First-principles data

Compound & Symmetry & System & Method & Remark & Result \\
\hline
clean β-Si$_{3}$N$_{4}$(0001) surface & - & surface Si atom (bonded to 3 N, and to N of the adsorbate; 0.2 Å below the adsorbate-free surface's top heavy atom) beside reacted SiH3(NMe2) (split into C2H8NSi (on N and Si) and H (on Si)), adsorbed at an areal density of 0.67/nm² & HSE06 ΔSCF on r2SCAN+rVV10 geometries & its lab check passed, but had no case like this; the surface is metastable, as it has a lower form; other products may be lower & Si 2p3/2 binding energy (referenced to the vacuum level of the adsorbate-free surface, calibrated to one measured line) 107.10 eV; ΔE$_{B}$(Si 2p3/2) relative to the substrate line 0.28 eV \\
monoclinic O$_{2}$Zr & - & substitutional tellurium on the oxygen site, charge -1, spin 1/2, on the O site with 3 Zr at a mean 2.09 Å, about C1 symmetry, nucleus: Zr with 6 O at 2.11 to 2.26 Å and 1 Te at 2.60 Å, with the most spin & PBEsol on HSE06 geometries & hardly checked against measurements for such a metal; the orbital term is left out, and may be large; the isotropic part lacks core polarization & ⁹¹Zr dipolar hyperfine term T (A∥ = a$_{iso}$ + 2T) 9.21 MHz \\
H$_{2}$O$_{2}$* → 2 OH* reaction on the (110) facet of Mo carrying 2.3 EtCp ligands per nm² & - & periodic surface cell of 1.75 square nanometres & harmonic transition-state theory on optB88-vdW//rev-vdW-DF2 & the same calculation in rev-vdW-DF2 missed its lab check on clean surfaces' barriers; no saddle, as the path falls straight to the products & log10 k$_{b}$ (s⁻¹ per site, unit coverages) at 300 °C -32.5 \\
α-Al$_{2}$O$_{3}$ & R$\bar{3}$c & carbon-gallium pair ($\mathrm{C_{Al}}$–$\mathrm{Ga_{Al}}$), charge +3, spin 1, about C1 symmetry, nucleus: O with 3 Al at 1.84 to 2.03 Å, 2.81 Å from the atom with the most spin & HSE06 hybrid DFT & - & principal component of A(¹⁷O) with the smallest absolute value 31.0 MHz; principal component of A(¹⁷O) with the second-largest magnitude 31.5 MHz; ¹⁷O A-tensor eigenvalue of largest magnitude -138 MHz; core-polarisation term of the isotropic ¹⁷O HFCC 47.3 MHz \\
zinc-blende CdTe & - & substitutional titanium on the cadmium site, minimum-energy configuration at every charge state & r2SCAN meta-GGA & not checked against measurements & minimum principal component of the elastic dipole tensor, charge state +1, Fermi level at the valence band maximum (positive for expansion) -0.4 eV; intermediate principal double-force moment of the defect (elastic dipole, positive = expansive), charge +1, Fermi level at the top of the valence band -0.4 eV; elastic dipole tensor, max. principal value (q = +1, E$_{F}$ at VBM, > 0 for expansion) 0.1 eV \\
amorphous Ga-Zn oxide (Ga:Zn = 1:2) & - & O atom (bonded to 1 Ga and 3 Zn at 1.92 to 2.03 Å), defect-free, quenched sample 5 & r2SCAN meta-GGA & such values missed their lab check; a learned potential made the glass & C_Q (e²qQ/h) of ¹⁷O 1.82 MHz; quadrupolar asymmetry parameter η$_{Q}$ 0.70 \\
zinc-blende GeSi & F$\bar{4}$3m & vacancy-oxygen pair ($\mathrm{V_{Ge}}$–$\mathrm{O_{i}}$), ordered alloy, total magnetic moment 0 μB for q = 0 and 1 μB for q = -1, metastable configuration for q = -1 & HISS & - & ΔQ (0/-1) 3.19 amu^½ Å; largest shift in atomic position between the relaxed 0 and -1 charge states 0.21 Å \\
beta-Ga$_{2}$O$_{3}$ & C2/m & lithium-titanium pair ($\mathrm{Li_{Ga}}$–$\mathrm{Ti_{Ga}}$), charge 0, spin 1/2, on the Ga site with 4 O at a mean 1.84 Å and the Ga site with 6 O at a mean 2.00 Å, about C1 symmetry, nucleus: O with 2 Ga at 1.89 to 2.01 Å and 1 Li at 1.95 Å, with the most spin & PBEsol on HSE06 geometries & - & isotropic ¹⁷O hyperfine constant A$_{iso}$ -30.3 MHz; ¹⁷O dipolar hyperfine coupling T (A∥ = a$_{iso}$ + 2T) -91.2 MHz; ¹⁷O quadrupolar coupling constant C$_{Q}$ -7.31 MHz; net spin within the atom's Voronoi cell 0.604 electrons \\
aqueous cleavage of the Si-O bond of Si(CH=CH2)(CH3)2-OSiH3 (a cluster model of a silylated oxide or low-k film) by HF & - & 3 additional explicit water molecules, 1 M etchant, associative mechanism & PBE0-D3(BJ)/SMD//B3LYP-D4 & this method missed its lab check; in ωB97M-V/SMD it lies below a neighboring minimum, so is no barrier from that side & Gibbs free energy of TS2 (Si–O bond cleavage with 2 H transfers) relative to the separated reactants at 25 °C 98.2 kJ mol⁻¹ \\
TiF4 adsorbed on Si-terminated C54-TiSi2(111) precovered with 3.7 N(CH3)2 per nm² & - & 1.36 nm² cell & RPBE//rev-vdW-DF2 & the same calculation in rev-vdW-DF2 missed its lab check on clean surfaces & binding energy to the surface (negative if bound) 0.02 eV; E$_{ads}$ − E$_{ads}$(clean surface), positive if weaker -0.07 eV \\
Ru(0001) with 0.25 ML of O in hcp hollows, (2×2) & - & band of the C-H stretch of CH2 bonded to C and Ru (the lower in wavenumber of 2 such; one mode per cell) at the reacting site after the step Pt(MeCp)Me3 → C9H15Pt* + H* (Pt(MeCp)Me3 dissociates at a C-H bond of the ring's methyl), slab model with a cell area of 1.0 nm² & rev-vdW-DF2 & the product may have lower forms & ⟨d⟩ of the stretching bonds 1.108 Å \\
fluorinated m-HfO$_{2}$($\bar{1}$11) with 18.3 F/nm² & - & reaction Hf(HCOO)* + F* + HCOOH(g) → Hf(HCOO)2* + HF(g) at a top Hf atom (originally bonded to 6 F; already out on the surface, 6.3 Å from its lattice site), after surface restructuring, in a cell of 1.31 nm² & rev-vdW-DF2//r2SCAN+rVV10 & not checked against measurements; includes a rearrangement of the surface; the surface has many rebuilt forms, and lower ones may exist; the surface is metastable, as it has a lower form & energy change on ligand uptake -0.32 eV \\
the reactant complex of the gas-phase ligand exchange Ta(CH3)3Cl2 + SiH3N(CH3)2 → Ta(N(CH3)2)(CH3)3Cl + SiH3Cl & - & singlet & PBE0-D3(BJ)//ωB97X-D3(BJ) & not checked against measurements & enthalpy at 298 K with respect to the infinitely separated reactants -10.9 kJ mol⁻¹ \\
O interstitial in amorphous Ga-Zn-O (Ga:Zn = 5:1) & - & at a site where it rests at charge 0 as a peroxide ion, with O bonded to Ga at 1.90 Å, Ga at 2.23 Å, Zn at 2.36 Å, and O bonded to Ga at 1.96 Å, Ga at 2.08 Å & r2SCAN meta-GGA & a learned potential made the glass; not checked against measurements, and a related check on crystals missed; a single hole may be bound too weakly; one site in one model; a lower form exists & E$_{CBM}$ - E(2-/1-) 1.73 eV; E(2-/1-) - E$_{VBM}$ 0.66 eV \\
indium gallium oxide (amorphous, 3 In per 1 Ga) & - & In atom (bonded to 4 O and 1 H; to 4 O without the defect; 2.08 Å from the defect) at interstitial H (charge -1; as H on metal; nearest metals In at 2.0 Å, In at 2.1 Å, In at 2.1 Å, In at 2.4 Å and In at 4.0 Å) & HSE06 on r2SCAN geometries & such values missed their lab check, which had only other elements; a learned potential made the glass; usually not the lowest form at this charge & nuclear quadrupole interaction constant C_Q(¹¹⁵In) 178 MHz \\
indium gallium oxide (amorphous, 1 In per 1 Ga) & - & O atom (neighbours Ga at 1.87 Å (which has 4 O), In at 2.22 Å (6 O), In at 2.23 Å (5 O), In at 2.45 Å (6 O)), quenched, defect-free, sample ID 5, 1 eV broadening applied, energy calibrant: measured ZnO peak & r2SCAN with a full core hole & not checked against measurements; a learned potential made the glass & O K-edge absorption intensity at the top of peak 1 of 4 (as a cross section) 0.96 Mb; absolute height of the 2nd of 4 peaks in the oxygen K-edge absorption spectrum 0.88 Mb; σ$_{peak}$ (O K-edge XAS, peak 3 of 4) 0.83 Mb; O K-edge XAS intensity at the top of peak 4 of 4 (as a cross section) 0.39 Mb \\
cubic AsB & - & carbon-carbon pair ($\mathrm{C_{As}}$–$\mathrm{C_{As}}$), charge 0, Cs symmetry, local vibrational mode: the 9th highest of 12 found about its light atoms, in a phonon gap & r2SCAN meta-GGA & the structure may be metastable in r2SCAN; further local modes may be missing & tilt of the mode eigenvector from a ⟨100⟩ axis on the defect's C lying farther from its nearest B 27 deg \\
an extra Co atom in amorphous Sc2O3 & - & charge +1, mean over cells' lowest sites & r2SCAN meta-GGA & this method missed its lab check; a learned potential made the glass & d$_{min}$(Co–X), X = any neighbouring atom 1.93 Å \\
indium zinc oxide (amorphous, 2 In per 1 Zn) & - & In atom (neighbours O at 2.10, 2.13, 2.16, 2.16, 2.22 and 2.54 Å; nearest metal In at 3.13 Å; 2.95 Å from the defect) at interstitial H (charge +1; as a hydroxyl; nearest metals In at 2.6 Å, Zn at 2.6 Å, In at 2.7 Å, In at 2.7 Å and In at 3.0 Å) & HSE06 ΔSCF on r2SCAN geometries & not checked against measurements; a learned potential made the glass; includes a lasting rearrangement of the glass; without the cell's charged background, about 0.2 eV higher per unit of positive charge & In 3d core-level binding energy shift relative to the In average in the defect-free film -0.02 eV \\
protolysis reaction WBr₅(g) + (CH₃)₂NNH₂(g) → W(CH₃N(CH₃)NH)Br₄(g) + HBr(g) & - & - & r2SCAN-D4//ωB97X-D3(BJ) & the same calculation in ωB97M-V missed its lab check on activation energies; strong spin-orbit coupling is left out & activation enthalpy at 298 K relative to the separated reactants on the doublet surface -33.9 kJ mol⁻¹ \\
amorphous indium gallium zinc oxide with an atomic ratio of In:Ga:Zn = 2:1:3 & - & O atom (neighbours In at 2.04 Å (which has 4 O), In at 2.13 Å (5 O), In at 2.18 Å (6 O)), quenched, defect-free, sample ID 3, 1 eV broadening applied, energy calibrant: measured ZnO peak & r2SCAN with a full core hole & not checked against measurements; a learned potential made the glass & O K-edge absorption intensity at the top of peak 1 of 3 (as a cross section) 0.69 Mb; absolute height of the 2nd of 3 peaks in the oxygen K-edge absorption spectrum 0.74 Mb; σ$_{peak}$ (O K-edge XAS, peak 3 of 3) 0.86 Mb \\
PTa & I4$_{1}$md & freestanding 2.85 nm thick membrane with (001) surface orientation, made, 20 atomic planes, top and bottom surfaces differ, upper one terminated by Ta & PBEsol on rescaled r2SCAN geometries & functionals differ widely on its moments & maximum magnetic moment per atomic site 0.00 μB \\
amorphous silicon oxycarbide with 9% C and no H (modelled as Si42C10O64) & - & reaction Si-C + H2S → Si-SH + H-C of one molecule with one Si-C bond, at one 1.97 Å bond picked for a low product, with the attacked Si bonded to 3 O and 1 C, and the leaving C to 4 Si at angles of 100°, 110° and 111° to the bond & transition-state theory on r2SCAN+rVV10 & not checked against measurements; the glass is a bond-switching model; the highest of 2 saddles; no tunnelling or back reaction & lg A at 900 °C (prefactor A in s⁻¹, incl. ZPVE contribution) 10.8 \\
[CH3][N]1[Si]2[N]([CH3])[C]12[CH3] adsorbed on Ni/Si-terminated NiSi(010) (axes b < a < c) & - & - & rev-vdW-DF2 & - & shortest Si-Ni distance (adsorbate Si, surface Ni) 2.23 Å; shortest bond from adsorbate Si to surface Si 2.37 Å; longest C-N bond length in the adsorbate 1.44 Å; longest N-Si bond length in the adsorbate 1.89 Å; internal Si-C bond length of the adsorbate 2.34 Å; adsorbate C–C bond length 1.49 Å \\